First-principles data

[HSE06 hybrid DFT] orthorhombic Ta2NiSe5 (TNSe) (Cmcm, orthorhombic), relaxed using the r2SCAN functional, a the shortest axis and c the longest (remark: without dispersion, so weakly bound layers or chains may lie too far apart; its Fermi surface is small, so slight doping could change this greatly): average Fermi velocity = 3.30 ×10⁵ m/s
[PBEsol on r2SCAN+rVV10 geometries] anatase TiO2 with 1 Sc for Ti and 1 interstitial Li in 8 formula units, lowest arrangement found, stress-free, space group P1, the ideal anatase cell's axes a ≤ b (remark: this method missed its lab check; functionals give different space groups): high-frequency dielectric constant along a = 6.43, high-frequency relative permittivity ε∞ in the b direction = 6.34, electronic (ion-clamped) permittivity along c = 5.81
[HSE06 on r2SCAN geometries] β-Ga2O3 (C2/m) with Hf on 4.17% of the Ga sites (1.6×10²¹ cm⁻³), periodic array of neutral dopants, site beside 6 O, at the undoped r2SCAN lattice, site symmetry m, no spin-orbit coupling (remark: not checked against measurements): Ω_cell × rms electron–dopant matrix element Mkk′ for k and k′ 0.67 Å⁻¹ apart at 1.21 eV from the band edge = 4 eV Å³
[HSE06 hybrid DFT] cubic indium monoarsenide (F-43m, cubic), antimony substitutional on indium (Sb(In)), net charge +2 e: Sb–As interatomic distance (4 closest As neighbours) = 2.63 Å, stretching force constant between antimony and each of its 4 nearest arsenic atoms = 5.5 eV/Å²